Computed values

We ran r²SCAN on tetragonal ErFeSi [P4/nmm, tetragonal] and found that its second-highest principal plasma energy divided by the highest is 1, its solar absorptance of a flat surface is 50 %, its visible light transmittance of a film 10 nm thick is 35 %, its Q_LSP (−ε′/ε″) at 633 nm is 0.00, its R(633 nm) is 49 % and its difference in %R between polarizations (λ = 633 nm) is 8 points.

When tetragonal Sc4Bi2O [I4/mmm, tetragonal] is calculated with r²SCAN, the second-highest principal plasma energy divided by the highest is 1, the solar absorptance of a flat surface is 56 %, the visible light transmittance of a film 10 nm thick is 44 %, the Q_LSP (−ε′/ε″) at 633 nm is 0.00, the R(633 nm) is 33 % and the difference in %R between polarizations (λ = 633 nm) is 0 points.

When hexagonal Ti5Si3B [P63/mcm, hexagonal] is calculated with r²SCAN, the second-highest principal plasma energy divided by the highest is 0.60, the solar absorptance of a flat surface is 47 %, the visible light transmittance of a film 10 nm thick is 22 %, the Q_LSP (−ε′/ε″) at 300 nm is 0.00, the R(300 nm) is 42 % and the difference in %R between polarizations (λ = 300 nm) is 2 points.

We ran r²SCAN on orthorhombic V5Cr [Cmmm, orthorhombic] and found that its second-highest principal plasma energy divided by the highest is 0.85, its solar absorptance of a flat surface is 37 %, its visible light transmittance of a film 10 nm thick is 18 %, its Q_LSP (−ε′/ε″) at 633 nm is 0.00, its R(633 nm) is 53 % and its difference in %R between polarizations (λ = 633 nm) is 3 points.